Simulation summary

compound; theory; remark; dissociation energy at 0 K [eV]
gas-phase dissociation SiBr(OMe)⁺ → Si(OMe) + Br⁺; ωB97M-V//ωB97X-D3(BJ); not checked against measurements; 6.67